Task: estimate the GGA-PBEsol result for TiSiC2 in #160.
Answer: elastic stiffness c13 101.6 GPa, elastic stiffness c33 372.1 GPa, elastic stiffness c44 24.09 GPa, Poisson's ratio (Hill) 0.347, longitudinal sound velocity vl (polycrystalline) 8.764 km s⁻¹ and transverse wave speed cT in a polycrystalline solid 4.243 km s⁻¹